DFT results

r2SCAN gives hexagonal perovskite Nb4Ba5O15 a calculated band gap of 3.21 eV. Experimentally, it has a band gap of 3.85 eV (layered perovskite). HSE06 gives Hg3Cu2SiS6 (space group P212121) a calculated band gap of 1.64 eV. r2SCAN+rVV10 gives Ca4Sb2S (space group I-42d) a calculated band gap of 1.47 eV. HSE06 gives Mo19S32 (space group R3m) a calculated band gap of 0.14 eV. r2SCAN gives the lanthanum bismuth telluride LaBiTe (space group P4/nmm) a calculated band gap of 0.00 eV. r2SCAN+rVV10 gives Ca2InSb13 (space group Fm-3m) a calculated band gap of 0.00 eV. HSE06 predicts that Al2Ga2Au3CuTe8 (space group P2) has a calculated band gap of 1.68 eV. HSE06 predicts that the magnesium mercury tin arsenide MgHgSn2As4 (space group I-4) has a calculated band gap of 0.46 eV. HSE06 gives the gallium rhodium oxide GaRh3O6 (space group R-3) a calculated band gap of 3.06 eV. r2SCAN predicts that cupric selenide (space group P-3m1) has a calculated band gap of 0.00 eV. HSE06 gives the rubidium molybdenum nitride Rb3Mo2N5 (space group R-3c) (nonmagnetic calculation) a calculated band gap of 2.23 eV. r2SCAN+rVV10 predicts that trigonal Bi2Ge2Te5 has a calculated band gap of 0.74 eV. DD-RSH-CAM with spin-orbit coupling gives dicalcium germanate (space group Pnma) a calculated band gap of 7.57 eV. GW (G₀W₀@r2SCAN) gives the sodium niobium oxide NaNbO2 (space group P63/mmc) (start: r²SCAN) a calculated band gap of 2.36 eV. r2SCAN+rVV10 predicts that K3Bi2InS6 (space group R-3m) has a calculated band gap of 1.96 eV. HSE06 predicts that the sodium thallium magnesium sulfide NaTlMg6S8 (space group Fm-3m) has a calculated band gap of 1.88 eV. DD-r2SCANH predicts that triclinic dimagnesium diborate has a calculated band gap of 9.51 eV. DD-r2SCANH with spin-orbit coupling predicts that cubic barium zirconium oxide (space group Pm-3m) has a calculated band gap of 5.59 eV. Measurements on it find a band gap of 5.33 eV (cubic perovskite). HSE06 predicts that the rubidium terbium fluoride Rb3TbF6 (space group I4/mmm) (remark: 4f levels left out) has a calculated band gap of 6.85 eV. HSE06 gives Sc14LiNa6As7S14 (space group P-3) a calculated band gap of 0.76 eV. r2SCAN gives the tungsten iron germanide WFeGe (space group F-43m) a calculated band gap of 0.36 eV. HSE06 gives Zn2AsI (space group Pna21) a calculated band gap of 2.32 eV. r2SCAN+U gives Cu3Ta7O19 (space group C2) a calculated band gap of 1.92 eV. r2SCAN gives the calcium zinc oxide CaZnO2 (space group Pnma) a calculated band gap of 2.68 eV.